Calculated properties

With PBE, we obtain for a slab model of the (11-20) surface of ordered In0.5Al0.5N (~8 Å thick, indexed on the ordered crystal's axes, outermost In replaced by Ga) an ionisation energy of 5.49 eV.

With LDA, we obtain for a substitutional O impurity at the C site (O_{C}) in HfWCGe (R3m) (1-in-7 replacement) a density of states within about 0.4 eV of the Fermi energy of 0.487 states/eV per atom.

With PBEsol, we obtain for ordered Ba0.5Sr0.5HfO3 (I-42m) an E_f of -3.47 eV atom⁻¹.

Calculations on a substitutional W impurity at the Ta site (W_{Ta}) in ZrTaC2 (R-3m) (25% W-doped) with PBE yield a density of states within about 0.4 eV of the Fermi energy of 0.303 states/eV per atom.